Q: What does HISS+SOC give for PoTeSe₄ (space group P2/m) (remark: doubtful: it includes the strain energy of another functional's geometry)?
A: The energy relative to the composition-weighted average of TeSe₂ and PoSe₂ in their R3̄m forms is 2.387 meV/atom.